Computed values

HSE06 on r2SCAN geometries predicts that an extra Ag atom in amorphous SiOₓ with x = 1.5 (defect charge 0, ensemble average over cells) (remark: not checked against measurements; the glass is a bond-switching model; charge or spin leaves the guest in some cells) has a barrier to diffuse 10 Å from its lowest-energy site of 1.20 eV.

RPBE//rev-vdW-DF2 predicts that the reaction Al(CH3)* → Al* + CH3* on Al-terminated Al3Ta(110) precovered with 17.2 Al per nm² (1.4 nm² cell) (remark: the surface itself rearranges; the saddle has no imaginary mode on a rigid slab) has a reverse activation barrier from the separately adsorbed products of 0.37 eV.

HSE06 gives the Au$_\text{Si}$–Se$_\text{Si}$ center in diamond cubic silicon (charge +1, spin 1, about C3v symmetry, nucleus: Si with 4 Si at 2.34 to 2.36 Å, 3.86 Å from the atom with the most spin, mean of 6 alike) (remark: the ground state is unsure; the isotropic part lacks core polarization) a Fermi-contact hyperfine coupling a for silicon-29 of -7.35 MHz and an anisotropic HF interaction constant b for ²⁹Si (defined by A∥ = a + 2b) of -2.16 MHz.

RPBE on r2SCAN geometries predicts that Cu solute in iridium monosilicide (#62) (chemical-potential range limited by precipitation of the pure elements or by vacancies forming spontaneously, without other compounds as competing phases) (remark: the same calculation in r2SCAN missed its lab check) has an equilibrium E$_{a}$ for Si-vacancy-assisted diffusion from the ground-state site, Ir-rich of 2.76 eV and an equilibrium activation energy Q for diffusion via Si vacancies in the Si-rich limit, measured from its lowest-energy site of 6.74 eV.

TASK on r2SCAN geometries predicts that the P-4m2 phase of Si$_{3}$Ge with tellurium substituted for 0.694% of its silicon atoms (2.5×10²⁰ dopants per cm³) (ordered alloy, periodic neutral dopants, site beside 2 Si and 2 Ge, undoped r2SCAN lattice, site symmetry mm2, no SOC) (remark: not checked against measurements) has a calculated undoped host band gap of 0.756 eV.

ωB97M-V/SMD//B3LYP-D4 predicts that the Ta–O bond-breaking reaction of TaO(OH)$_{2}$-OTaO(OH)$_{2}$ (Ta$_{2}$O$_{5}$ cluster model) in water with NH$_{2}$OH as the O-nucleophile (microsolvated by 3 extra waters, 1 mol/L etchant, metal binds the entering ligand first) (remark: this method missed its lab check; the metal has fewer neighbors than in many solids, so may react far more easily than its film; the metal may hold too few waters; ωB97M-V's barriers on metals are below measured ones; forms with a further bridge, which can be much lower, were left out) has a ΔE‡_elec(gas) contribution to ΔG‡ (25 °C) of 60.5 kJ mol⁻¹, a continuum solvation contribution to ΔG‡ at 25 °C of 1.8 kJ mol⁻¹, a zero-point component ΔE$_{ZPE}$ of the Gibbs activation energy at 25 °C of -0.1 kJ mol⁻¹, a ΔH‡_thermal (25 °C, excl. ZPE) of -2.3 kJ mol⁻¹ and an entropic contribution (−TΔS‡) to the Gibbs free energy of activation at 25 °C of 3.2 kJ mol⁻¹.

HSE06 predicts that the Ga$_\text{Al}$–Mg$_\text{Al}$ center in alpha-alumina (charge 0, spin 1/2, about C1 symmetry, nucleus: O with 4 Al at 1.88 to 2.03 Å, 2.48 Å from the atom with the most spin) has an isotropic part of the ¹⁷O hyperfine tensor of -19.8 MHz, a ¹⁷O dipolar hyperfine coupling T (A∥ = a$_{iso}$ + 2T) of -25.6 MHz, a quadrupolar coupling constant χ of oxygen-17 of -1.03 MHz, an asymmetry parameter η of 0.84, a Voronoi spin population of the atom of 0.147 electrons and a site-projected net spin of s character (PAW sphere) of 0.004 electrons.

RPBE//r2SCAN+rVV10 gives the reaction SiH2Cl2(g) → SiHCl2* + H* (dissociative adsorption; SiHCl2 goes to the Sn atom and H to the Ge atom) at the two atoms of one dimer (bare Ge and bare Sn) on otherwise H-covered Ge(001)-2×1 (2.56 nm² cell) (remark: r2SCAN+rVV10 missed its lab check on barriers; one fragment hasn't reached its own site; the saddle may be that of another motion) a barrier height with respect to an intermediate of 0.67 eV, a TS energy vs. separated reactants of 0.80 eV and an overall energy barrier (largest rise from any state to a later one) of 0.80 eV.

HSE06 on r2SCAN geometries gives an In atom (bonded to 5 O; to 6 O without the defect; 3.42 Å from the defect) at interstitial H (charge -1; as a hydroxyl; nearest metals In at 2.5 Å, In at 2.7 Å, In at 2.8 Å, In at 2.9 Å and In at 2.9 Å) in a-In$_{2}$O$_{3}$ (remark: such values missed their lab check, which had only other elements; a learned potential made the glass; it may ionize in a larger cell; metals trap two of the electrons, and in HSE06 such forms are almost never as stable as charge +1; includes a lasting rearrangement of the glass; the sign means little, as η is near 1) a ¹¹⁵In quadrupolar coupling constant C_Q of -194 MHz.

r2SCAN-D4/SMD//B3LYP-D4 with no outer waters predicts that aqueous [WO$_{2}$Cl(OH)(H$_{2}$O)$_{2}$] + H⁺ + e⁻ ⇌ [WOCl(OH)$_{2}$(H$_{2}$O)$_{2}$] (remark: the same calculation in ωB97M-V/SMD missed its lab check; the method's mean absolute error on like measurements is 0.26 V) has a standard electrode potential vs SHE of -0.57 V.

transition-state theory with Eckart tunneling on r2SCAN-D4//ωB97X-D3(BJ) gives the gas-phase oxygen transfer Ir(CH2CHCH2)(CO)2 + N2O → IrO(CH2CHCH2)(CO)2 + N2 (remark: the same calculation in ωB97M-V missed its lab check on rates; a far lower saddle may exist) a log10 of the high-pressure-limit rate constant (cm³ molecule⁻¹ s⁻¹) at 100 °C of -36.4, a log10 of the high-pressure-limit rate constant (cm³ molecule⁻¹ s⁻¹) at 200 °C of -31.4, a log10 of the high-pressure-limit rate constant (cm³ molecule⁻¹ s⁻¹) at 300 °C of -28.1 and a log10 of the high-pressure-limit rate constant (cm³ molecule⁻¹ s⁻¹) at 400 °C of -25.8.

optB88-vdW//rev-vdW-DF2 gives the surface reaction HCl(a) → Cl(a) + H(a) over Si-terminated Mo$_{3}$Si(110) precovered by Cl at 8.9 per nm² (surface cell area 1.35 nm²) (remark: the same calculation in rev-vdW-DF2 missed its lab check on clean surfaces' barriers; the layer rearranges into a higher form than its reference, and a lower one may exist) an intrinsic activation energy of the surface step, from the adsorbed reactant of 1.36 eV, a reverse activation barrier from the separately adsorbed products of 1.11 eV and a saddle-point energy with respect to the gaseous reactant of 1.15 eV.

PBEsol ΔSCF on r2SCAN geometries gives the Na$_\text{Cu}$–Na$_\text{Cu}$ center in cuprite (cuprous oxide) (charge 0, atom: Na with 4 O at 2.20 to 2.38 Å and 3 Cu at 2.64 to 2.79 Å, part of the defect) (remark: such values missed their lab check, which had only other elements) a Na 1s XPS chemical shift vs. Na on the Cu site (q = 0) of 0.10 eV.

r2SCAN on HSE06 geometries predicts that the Si$_\text{Hf}$–Sr$_\text{Hf}$ center in HZO (#7) (polar orthorhombic phase, Hf and Zr in alternate (001) planes, charge -1, spin 1/2, about C1 symmetry, nucleus: Sr with 8 O at 2.35 to 2.93 Å, part of the defect, 4.54 Å from the atom with the most spin) (remark: this charge is never the stable one) has a Voronoi spin population of the atom of 0.005 electrons.

r2SCAN molecular dynamics predicts that the recoil ejection of Zn from the surface of Br-for-OH exchanged (3.4 nm⁻²) reconstructed amorphous InGaZnO$_{4}$ with OH (kick along the outward normal to Zn, 3 Zn-O and 1 Zn-Br bonds to the surface, 1.80 Å below the highest atom, 1.16 nm² cell at 0 K, one trajectory at 13.34 eV recoil) (remark: a learned potential made the glass) has a max. Zn restoring force of 4.14 eV/Å, a displacement of Zn along the outward surface normal at the maximum restoring force of 1.14 Å, a polar angle of the outgoing velocity as the Zn comes free of 70 deg, a lateral KE of the ejected Zn as it comes clear of 0.99 eV, a lattice kinetic energy as the departing Zn atom clears the slab of 1.66 eV and a displacement of the most displaced slab atom as the zinc atom clears the surface of 2.31 Å.

rev-vdW-DF2 gives the reaction AlH3(N(CH3)3)* → AlH3* + N(CH3)3* on Al/Cu-terminated θ-CuAl2(101) (remark: this method puts whole depositions too far uphill; a bond is so stretched that an adsorbate may be little more than its pieces) a Δ$_{r}$E for separately adsorbed species of -0.05 eV.

HSE06 predicts that Ru on Zn's site in wurtzite ZnO (P63mc) (net spin 0 μB at charge +2 and 1 μB at charge +1, in a metastable form at charge +1) (remark: a lower electronic state was found; from an extrapolated curve; such barriers missed their lab check, and real ones can be far lower) has a classical e⁻ capture barrier (CCD curve crossing, q$_{initial}$ = +2) of 0.04 eV, a Marcus barrier for electron capture in charge state +2 of 0.04 eV and an activation barrier for capture of a hole at charge +1, Marcus model of 0.11 eV.

PBEsol predicts that the band of the wag of CH2 bonded to C and Si (mixed with the rock of CH3 bonded to C; one mode per cell) at the reacting site after the step O-H* + Si(nPr)Cl3 → O-Si(nPr)Cl2* + HCl on hydroxylated monoclinic HfO2(-111), with 2.3 terminal OH and 2.3 bridging OH per nm² (1.3 nm² cell) (remark: not checked against measurements; the product may have lower forms) has a per-cell infrared absorption intensity for light polarized normal to the surface of 1.3 km/mol.

LC-ωPBE-D3(BJ)/SMD//B3LYP-D4 gives HF$_{2}$⁻-mediated Mo–O bond scission in the MoO$_{3}$ model cluster MoO$_{2}$(OH)-OMoO$_{2}$OH in water (microsolvated by 4 extra waters, 1 mol/L etchant, metal binds the entering ligand first) (remark: this method missed its lab check; includes the metal's uptake of water; the metal may hold too few waters; forms with a further bridge, which can be much lower, were left out) a Gibbs free energy of the third intermediate (bond intact, new non-water ligand on the metal) relative to the separated reactants at 25 °C of -32.9 kJ mol⁻¹, a free energy of the Mo–O bond-breaking transition state TS4 relative to the isolated reactants at 25 °C of -14.3 kJ mol⁻¹ and a ΔG$_{PC}$ relative to isolated reactants (T = 25 °C) of -40.5 kJ mol⁻¹.

PBE0-D3(BJ)//ωB97X-D3(BJ) gives the gas-phase oxidative addition Ru(Me-amd)2(CO) + CH3CH2I → Ru(Me-amd)2(C2H5)I(CO) (Me-amd: N,N'-dimethylacetamidinate) (remark: the same calculation in ωB97M-V missed its lab check on transition metals' reaction enthalpies; the path may end in a higher isomer of the product) a Δ$_{r}$H(298 K) of -49.8 kJ mol⁻¹.

RPBE//rev-vdW-DF2 predicts that the reaction Ti(N(CH3)2)2Cl2* → Ti(N(CH3)2)Cl2* + N(CH3)2* on Si-terminated C54-TiSi2(111) precovered with 8.8 Si per nm² (1.36 nm² cell) (remark: DFT didn't follow the whole path) has a saddle-point energy with respect to the gaseous reactant of 1.18 eV.

RPBE//r2SCAN+rVV10 gives a neutral In atom on Ge's site in Ge(001)-(2×1)-H surface (1.28 nm² surface cell) (remark: r2SCAN+rVV10 missed its lab check) an E$_{seg}$(9→1), top layer, negative = favourable of -0.21 eV, a segregation energy to the 2nd atomic layer from the 9th (negative = energetically favored) of -0.09 eV, an energy of the atom in the third layer between the dimer rows relative to the ninth layer of -0.33 eV, an E$_{seg}$(9→3), site below a dimer row, negative = favourable of 0.28 eV, an E$_{seg}$(9→4), inter-row site, negative = favourable of -0.15 eV and a segregation energy from layer 9 to layer 4 (beneath a dimer row), negative if favorable of 0.26 eV.

transition-state theory with Eckart tunneling on CCSD(T)//ωB97X-D3(BJ) predicts that the gas-phase ligand exchange SiHCl3 + BBr3 → SiHBrCl2 + BBr2Cl (remark: not checked against measurements; its basis overbinds saddles with such heavy atoms, so the barrier is probably too low) has a log10 of the high-pressure-limit rate constant (cm³ molecule⁻¹ s⁻¹) at 100 °C of -32.9, a log10 of the high-pressure-limit rate constant (cm³ molecule⁻¹ s⁻¹) at 200 °C of -29.2, a log10 of the high-pressure-limit rate constant (cm³ molecule⁻¹ s⁻¹) at 300 °C of -26.7 and a log10 of the high-pressure-limit rate constant (cm³ molecule⁻¹ s⁻¹) at 400 °C of -24.9.

HSE06 gives Al on Si's site next to Mg on Si's site in 4H-SiC (P63mc) (4H polytype, charge 0, spin 3/2, on the hexagonal site of Si and the quasi-cubic site of Si, about Cs symmetry, nucleus: Al with 4 C at 1.96 to 1.99 Å, part of the defect, 1.96 Å from the atom with the most spin) (remark: the isotropic part lacks core polarization) an isotropic ²⁷Al HFCC of -8.97 MHz and a ²⁷Al dipolar hyperfine coupling b (A$_{∥}$ = a$_{iso}$ + 2b) of 1.11 MHz.